Calculated properties

InGa3As2Bi2 (Pmm2) | PET-OMat-S (machine-learned potential) | lowest zone-center optical phonon frequency (negative if imaginary): 37.59 cm^-1
AuCo2Hf2 (P4/mbm) | PET-OMat-S (machine-learned potential) | lowest zone-center optical phonon frequency (negative if imaginary): 69.66 cm^-1
PtEu (Cmcm) | PET-OMat-S (machine-learned potential) | lowest zone-center optical phonon frequency (negative if imaginary): 57.24 cm^-1
Nb3Pd4Si4 (Immm) | MACE-MPA-0 (machine-learned potential) | lowest zone-center optical phonon frequency (negative if imaginary): 80.97 cm^-1
ordered Ba0.5Sr0.5HfO3 (P4/mmm) | DFT (PBEsol) | lowest zone-center optical phonon frequency (negative if imaginary): 37.57 cm^-1 | mean electronic dielectric constant ε∞: 4.582 | polarization-averaged long-wavelength refractive index: 2.141 | optical birefringence (extraordinary minus ordinary): -0.001
Li3PO4 (lithium orthophosphate) (Pnma), +3% biaxial strain parallel to (010), zero out-of-plane strain | PET-OMAD-S (machine-learned potential) | lowest zone-center optical phonon frequency (negative if imaginary): 85.22 cm^-1
Zn2Au2LaCd (P-3m1) | DFT (PBEsol) (remark: doubtful: it relaxed to a cell whose proportions differ from the given one's by over 8%) | lowest zone-center optical phonon frequency (negative if imaginary): 58.66 cm^-1
C12H12CrO6 (R3), at a pressure of 1 GPa | PET-OMAD-S+D3(BJ) (machine-learned potential) | lowest zone-center optical phonon frequency (negative if imaginary): 76.85 cm^-1
CaZnSeTe (R3m) | vdW-DF3-opt1 | lowest zone-center optical phonon frequency (negative if imaginary): 15.01 cm^-1
Li4NCl (R-3m), +3% biaxial strain parallel to (10-10), zero out-of-plane strain | DFT (PBEsol) | lowest zone-center optical phonon frequency (negative if imaginary): 116.2 cm^-1 | mean electronic dielectric constant ε∞: 4.082 | polarization-averaged long-wavelength refractive index: 2.020
MoHfCN (R3m) | PET-MAD-S 1.6 (machine-learned potential) | lowest zone-center optical phonon frequency (negative if imaginary): 126.5 cm^-1
ScKSeTe (R3m) | PET-MAD-S 1.6 (machine-learned potential) | lowest zone-center optical phonon frequency (negative if imaginary): 100.2 cm^-1
PtPd2CoS6 (R-3) | MACE-MPA-0 (machine-learned potential) | lowest zone-center optical phonon frequency (negative if imaginary): 41.74 cm^-1
Sc3CoAu2 (P4/mmm) | MACE-MPA-0 (machine-learned potential) | lowest zone-center optical phonon frequency (negative if imaginary): 52.06 cm^-1
cubic perovskite lanthanum scandium oxide (Pm-3m) | DFT (r2SCAN) | lowest zone-center optical phonon frequency (negative if imaginary): -147.9 cm^-1
TlLaSe2 (R-3m) | PET-OMat-S (machine-learned potential) | lowest zone-center optical phonon frequency (negative if imaginary): 38.34 cm^-1